First-principles data

compound & symmetry & case & functional & remark & result \\
\hline
Si-I & - & zinc–vacancy pair, spin magnetic moments of 1 and 2 μB in charge states -1 and -2, respectively, metastable in charge state -2 & HSE06 & it has rearranged away from the named sites; the spin is unsure; such values missed their lab check & luminescence band width at 0 K for capture of an electron by the defect with charge -1 0.07 eV; emission FWHM at 0 K for hole capture in charge state -2 0.06 eV \\
monoclinic HfO2 & P21/c & interstitial N, net spin 1 μB at charge 0 and 0 μB at charge -1 & HISS & the host also self-traps holes; such values missed their lab check & emission FWHM at 0 K for hole capture in charge state -1 0.58 eV \\
4H-SiC & P6$_{3}$mc & carbon vacancy, at the k site of C, total magnetic moment 1 μ_B for q = -1 and 0 μ_B for q = -2 & HSE06 & one charge is never the lowest (negative U); this level is far from its measurements; such values missed their lab check & emission FWHM at 0 K for hole capture in charge state -2 0.35 eV \\
beta-Si$_{3}$N$_{4}$ & P6$_{3}$/m & titanium in an interstitial position, total spin moment of 2 μB in the +2 charge state and 3 μB in the +1 charge state & r2SCAN & such values missed their lab check & luminescence band width at 0 K for capture of an electron by the defect with charge +2 0.51 eV; emission FWHM at 0 K for hole capture in charge state +1 0.52 eV \\